Calculated properties

With DFT (PBEsol), we obtain for palladium replacing mercury (PdHg) in beta-mercury(II) sulfide [F4̄3m, no. 216] (1 in 16) (remark: doubtful: the moment doesn't fit the electron count, so bands are partly filled on this k-mesh) a M_tot per cell of 0.518 Bohr magnetons and a maximum spin magnetic moment on a single atom of 0.179 Bohr magnetons.
With WC, we obtain for rhombohedral YGaO₃ [R3̄c, no. 167] a ΔHf of -2.7 eV/atom.
With r2SCAN+rVV10, we obtain for tetragonal Co₂PdSi₂(100) [P4/mbm, no. 127] (9.9 Å film) (remark: doubtful: the cells may be in different spin or electronic states, so their differences needn't come from the stated change) a DOS within ~0.2 eV of EF of 0.650 states/eV per atom.
Calculations on orthorhombic Ba₃Sr₂Pd(010) [Immm, no. 71] (9.3 Å film) with r2SCAN+SOC yield a DOS within ~0.2 eV of EF of 1.077 states/eV per atom.